Computed values

HSE06 + spin-orbit coupling run on interface of Al0.5In0.5As with GaSb0.75As0.25 (substrate: InP(110)) finished: CBO (GaSb0.75As0.25 relative to Al0.5In0.5As) = 0.176 eV, VBO (Al0.5In0.5As relative to GaSb0.75As0.25) = -0.926 eV, calculated band gap Eg of Al0.5In0.5As = 1.42 eV, calculated band gap Eg of GaSb0.75As0.25 = 0.669 eV
HSE06 + spin-orbit coupling run on interface of In0.5625Al0.4375As0.3125P0.6875 with Ga0.375In0.625As (substrate: In0.5625Al0.4375As0.3125P0.6875(001)) finished: CBO (Ga0.375In0.625As relative to In0.5625Al0.4375As0.3125P0.6875) = -0.803 eV, VBO (In0.5625Al0.4375As0.3125P0.6875 relative to Ga0.375In0.625As) = -0.657 eV, calculated band gap Eg of In0.5625Al0.4375As0.3125P0.6875 = 2.03 eV, calculated band gap Eg of Ga0.375In0.625As = 0.573 eV
HSE06 + spin-orbit coupling run on interface of GaSb0.5As0.5 with In0.25Al0.0625Ga0.6875As (substrate: AlP0.375Sb0.625(110)) finished: CBO (In0.25Al0.0625Ga0.6875As relative to GaSb0.5As0.5) = -0.432 eV, VBO (GaSb0.5As0.5 relative to In0.25Al0.0625Ga0.6875As) = 0.334 eV, calculated band gap Eg of GaSb0.5As0.5 = 0.681 eV, calculated band gap Eg of In0.25Al0.0625Ga0.6875As = 0.582 eV
HSE06 + spin-orbit coupling run on interface of Al0.8125In0.1875Sb with In0.75Al0.25As0.75Sb0.25 (substrate: GaSb(110)) finished: CBO (In0.75Al0.25As0.75Sb0.25 relative to Al0.8125In0.1875Sb) = -0.954 eV, VBO (Al0.8125In0.1875Sb relative to In0.75Al0.25As0.75Sb0.25) = 0.282 eV, calculated band gap Eg of Al0.8125In0.1875Sb = 1.19 eV, calculated band gap Eg of In0.75Al0.25As0.75Sb0.25 = 0.515 eV
HSE06 + spin-orbit coupling run on interface of GaP0.125As0.875 with Al0.75Ga0.25As0.875P0.125 (substrate: GaP0.125As0.875(001)) finished: CBO (Al0.75Ga0.25As0.875P0.125 relative to GaP0.125As0.875) = 0.0647 eV, VBO (GaP0.125As0.875 relative to Al0.75Ga0.25As0.875P0.125) = 0.435 eV, calculated band gap Eg of GaP0.125As0.875 = 1.47 eV, calculated band gap Eg of Al0.75Ga0.25As0.875P0.125 = 1.97 eV
HSE06 + spin-orbit coupling run on CdS0.8125Se0.1875/CdS0.4375Se0.5625 on Hg0.6875Zn0.3125Se(001) finished: CBO (CdS0.4375Se0.5625 relative to CdS0.8125Se0.1875) = -0.0514 eV, VBO (CdS0.8125Se0.1875 relative to CdS0.4375Se0.5625) = -0.165 eV, calculated band gap Eg of CdS0.8125Se0.1875 = 1.86 eV, calculated band gap Eg of CdS0.4375Se0.5625 = 1.64 eV
a dielectric-dependent hybrid + spin-orbit coupling run on interface of SrSnO3 with SrHfO3 (substrate: SrHfO3(001)) (remark: this method failed a lab check: barrier for electrons) finished: CBO (SrHfO3 relative to SrSnO3) = 2.42 eV
HSE06 + spin-orbit coupling run on interface of InP with MgS (substrate: In0.75Ga0.25P(110)) (remark: this method failed a lab check: barrier for electrons) finished: CBO (MgS relative to InP) = 0.742 eV
HSE06 + spin-orbit coupling run on Ge0.875Sn0.125/Si0.3125Ge0.59375Sn0.09375 on Ge0.9Sn0.1(001) finished: CBO (Si0.3125Ge0.59375Sn0.09375 relative to Ge0.875Sn0.125) = 0.151 eV, VBO (Ge0.875Sn0.125 relative to Si0.3125Ge0.59375Sn0.09375) = 0.220 eV, calculated band gap Eg of Ge0.875Sn0.125 = 0.280 eV, calculated band gap Eg of Si0.3125Ge0.59375Sn0.09375 = 0.651 eV
a dielectric-dependent hybrid + spin-orbit coupling run on interface of β-Ga0.75Al1.25O3 with β-Ga2O3 (substrate: β-Al0.5Ga1.5O3(010)) finished: CBO (β-Ga2O3 relative to β-Ga0.75Al1.25O3) = -1.33 eV, calculated band gap Eg of β-Ga0.75Al1.25O3 = 6.53 eV, calculated band gap Eg of β-Ga2O3 = 5.16 eV
HSE06 + spin-orbit coupling run on In0.375Al0.4375Ga0.1875Sb/Al0.8125Ga0.1875Sb on In0.3125Ga0.6875Sb(001) finished: CBO (Al0.8125Ga0.1875Sb relative to In0.375Al0.4375Ga0.1875Sb) = 0.193 eV, VBO (In0.375Al0.4375Ga0.1875Sb relative to Al0.8125Ga0.1875Sb) = 0.169 eV, calculated band gap Eg of In0.375Al0.4375Ga0.1875Sb = 0.919 eV, calculated band gap Eg of Al0.8125Ga0.1875Sb = 1.28 eV
HSE06 + spin-orbit coupling run on interface of Al0.875In0.125P with Ga0.375In0.625P (substrate: GaAs(001)) finished: CBO (Ga0.375In0.625P relative to Al0.875In0.125P) = 0.188 eV, VBO (Al0.875In0.125P relative to Ga0.375In0.625P) = -0.392 eV, calculated band gap Eg of Al0.875In0.125P = 1.95 eV, calculated band gap Eg of Ga0.375In0.625P = 1.75 eV
HSE06 + spin-orbit coupling run on Al0.0625Ga0.9375As0.625P0.375/Al0.5Ga0.5As0.8125Sb0.1875 on GaAs(001) finished: CBO (Al0.5Ga0.5As0.8125Sb0.1875 relative to Al0.0625Ga0.9375As0.625P0.375) = 0.0664 eV, VBO (Al0.0625Ga0.9375As0.625P0.375 relative to Al0.5Ga0.5As0.8125Sb0.1875) = -0.228 eV, calculated band gap Eg of Al0.0625Ga0.9375As0.625P0.375 = 1.69 eV, calculated band gap Eg of Al0.5Ga0.5As0.8125Sb0.1875 = 1.52 eV
a dielectric-dependent hybrid + spin-orbit coupling run on interface of KTaO3 with BaTi0.25Sn0.75O3 (substrate: KNbO3(001)) (remark: this method failed a lab check: barrier for electrons) finished: CBO (BaTi0.25Sn0.75O3 relative to KTaO3) = 0.604 eV
HSE06 + spin-orbit coupling run on interface of GaP0.875As0.125 with Al0.6875Ga0.3125As0.125P0.875 (substrate: GaAs(001)) finished: CBO (Al0.6875Ga0.3125As0.125P0.875 relative to GaP0.875As0.125) = -0.197 eV, VBO (GaP0.875As0.125 relative to Al0.6875Ga0.3125As0.125P0.875) = 0.415 eV, calculated band gap Eg of GaP0.875As0.125 = 1.61 eV, calculated band gap Eg of Al0.6875Ga0.3125As0.125P0.875 = 1.83 eV
a dielectric-dependent hybrid + spin-orbit coupling run on K0.5Na0.5NbO3/SrTiO3 on SrTiO3(001) (remark: this method failed a lab check: barrier for electrons) finished: CBO (SrTiO3 relative to K0.5Na0.5NbO3) = 0.629 eV
HSE06 + spin-orbit coupling run on interface of In0.625Al0.25Ga0.125As0.4375Sb0.5625 with InSb0.125As0.875 (substrate: In0.875Al0.125As(001)) finished: CBO (InSb0.125As0.875 relative to In0.625Al0.25Ga0.125As0.4375Sb0.5625) = -0.630 eV, VBO (In0.625Al0.25Ga0.125As0.4375Sb0.5625 relative to InSb0.125As0.875) = 0.196 eV, calculated band gap Eg of In0.625Al0.25Ga0.125As0.4375Sb0.5625 = 0.572 eV, calculated band gap Eg of InSb0.125As0.875 = 0.138 eV
HSE06 + spin-orbit coupling run on interface of Ga0.4375Al0.5625Sb with GaSb0.8125As0.1875 (substrate: Ga0.4375Al0.5625Sb(001)) finished: CBO (GaSb0.8125As0.1875 relative to Ga0.4375Al0.5625Sb) = -0.676 eV, VBO (Ga0.4375Al0.5625Sb relative to GaSb0.8125As0.1875) = -0.262 eV, calculated band gap Eg of Ga0.4375Al0.5625Sb = 1.24 eV, calculated band gap Eg of GaSb0.8125As0.1875 = 0.302 eV
HSE06 + spin-orbit coupling run on interface of MgTe0.1875Se0.8125 with MgSe (substrate: MgTe0.1875Se0.8125(001)) finished: CBO (MgSe relative to MgTe0.1875Se0.8125) = -0.0329 eV, VBO (MgTe0.1875Se0.8125 relative to MgSe) = 0.462 eV, calculated band gap Eg of MgTe0.1875Se0.8125 = 3.01 eV, calculated band gap Eg of MgSe = 3.44 eV
HSE06 + spin-orbit coupling run on interface of In0.375Al0.0625Ga0.5625As0.3125P0.6875 with AlAs (substrate: In0.375Al0.0625Ga0.5625As0.3125P0.6875(110)) finished: CBO (AlAs relative to In0.375Al0.0625Ga0.5625As0.3125P0.6875) = 0.0322 eV, VBO (In0.375Al0.0625Ga0.5625As0.3125P0.6875 relative to AlAs) = 0.262 eV, calculated band gap Eg of In0.375Al0.0625Ga0.5625As0.3125P0.6875 = 1.70 eV, calculated band gap Eg of AlAs = 1.99 eV
HSE06 + spin-orbit coupling run on interface of CdTe0.875Se0.125 with CdTe (substrate: CdTe(001)) finished: CBO (CdTe relative to CdTe0.875Se0.125) = 0.154 eV, VBO (CdTe0.875Se0.125 relative to CdTe) = -0.0287 eV, calculated band gap Eg of CdTe0.875Se0.125 = 1.14 eV, calculated band gap Eg of CdTe = 1.27 eV
HSE06 + spin-orbit coupling run on In0.5625Al0.375Ga0.0625As/In0.5625Al0.4375As on InP(001) finished: CBO (In0.5625Al0.4375As relative to In0.5625Al0.375Ga0.0625As) = 0.0931 eV, VBO (In0.5625Al0.375Ga0.0625As relative to In0.5625Al0.4375As) = 0.0282 eV, calculated band gap Eg of In0.5625Al0.375Ga0.0625As = 1.17 eV, calculated band gap Eg of In0.5625Al0.4375As = 1.29 eV
HSE06 + spin-orbit coupling run on interface of GaSb with Hg0.4375Zn0.1875Mg0.375Se (substrate: GaSb(110)) (remark: this method failed a lab check: barrier for electrons) finished: CBO (Hg0.4375Zn0.1875Mg0.375Se relative to GaSb) = -0.861 eV
HSE06 + spin-orbit coupling run on interface of GaSb with In0.6875Al0.1875Ga0.125As (substrate: GaSb(001)) finished: CBO (In0.6875Al0.1875Ga0.125As relative to GaSb) = -0.659 eV, VBO (GaSb relative to In0.6875Al0.1875Ga0.125As) = 0.562 eV, calculated band gap Eg of GaSb = 0.589 eV, calculated band gap Eg of In0.6875Al0.1875Ga0.125As = 0.492 eV
HSE06 + spin-orbit coupling run on interface of Al0.5In0.5As with Al0.3125In0.6875As (substrate: InAs(110)) finished: CBO (Al0.3125In0.6875As relative to Al0.5In0.5As) = -0.133 eV, VBO (Al0.5In0.5As relative to Al0.3125In0.6875As) = -0.0364 eV, calculated band gap Eg of Al0.5In0.5As = 0.816 eV, calculated band gap Eg of Al0.3125In0.6875As = 0.647 eV
HSE06 + spin-orbit coupling run on interface of Ga0.5In0.5As with In0.875Al0.125As0.375P0.625 (substrate: InAs0.5P0.5(001)) finished: CBO (In0.875Al0.125As0.375P0.625 relative to Ga0.5In0.5As) = 0.314 eV, VBO (Ga0.5In0.5As relative to In0.875Al0.125As0.375P0.625) = 0.326 eV, calculated band gap Eg of Ga0.5In0.5As = 0.448 eV, calculated band gap Eg of In0.875Al0.125As0.375P0.625 = 1.09 eV
HSE06 + spin-orbit coupling run on Al0.125Ga0.875P/Al0.5Ga0.5P on Al0.5Ga0.5P(001) finished: CBO (Al0.5Ga0.5P relative to Al0.125Ga0.875P) = -0.211 eV, VBO (Al0.125Ga0.875P relative to Al0.5Ga0.5P) = 0.231 eV, calculated band gap Eg of Al0.125Ga0.875P = 2.21 eV, calculated band gap Eg of Al0.5Ga0.5P = 2.23 eV
HSE06 + spin-orbit coupling run on interface of Ga0.75In0.25As with In0.1875Al0.3125Ga0.5As (substrate: In0.25Al0.75As(001)) finished: CBO (In0.1875Al0.3125Ga0.5As relative to Ga0.75In0.25As) = 0.387 eV, VBO (Ga0.75In0.25As relative to In0.1875Al0.3125Ga0.5As) = 0.168 eV, calculated band gap Eg of Ga0.75In0.25As = 0.860 eV, calculated band gap Eg of In0.1875Al0.3125Ga0.5As = 1.42 eV
HSE06 + spin-orbit coupling run on CdSe0.3125Te0.6875/CdTe on CdTe(001) finished: CBO (CdTe relative to CdSe0.3125Te0.6875) = 0.284 eV, VBO (CdSe0.3125Te0.6875 relative to CdTe) = -0.0761 eV, calculated band gap Eg of CdSe0.3125Te0.6875 = 1.06 eV, calculated band gap Eg of CdTe = 1.27 eV
HSE06 + spin-orbit coupling run on interface of In0.125Al0.6875Ga0.1875As with In0.0625Al0.625Ga0.3125As (substrate: In0.5625Al0.4375P(001)) finished: CBO (In0.0625Al0.625Ga0.3125As relative to In0.125Al0.6875Ga0.1875As) = 0.0147 eV, VBO (In0.125Al0.6875Ga0.1875As relative to In0.0625Al0.625Ga0.3125As) = -0.0279 eV, calculated band gap Eg of In0.125Al0.6875Ga0.1875As = 1.94 eV, calculated band gap Eg of In0.0625Al0.625Ga0.3125As = 1.92 eV
a dielectric-dependent hybrid + spin-orbit coupling run on interface of Ca0.5Sr0.5ZrO3 with PbTiO3 (substrate: KTaO3(001)) (remark: this method failed a lab check: barrier for electrons) finished: CBO (PbTiO3 relative to Ca0.5Sr0.5ZrO3) = -1.98 eV
HSE06 + spin-orbit coupling run on interface of Ga0.8125Al0.1875N with GaN (substrate: GaN(0001)) finished: CBO (GaN relative to Ga0.8125Al0.1875N) = -0.211 eV, calculated band gap Eg of Ga0.8125Al0.1875N = 3.57 eV, calculated band gap Eg of GaN = 3.22 eV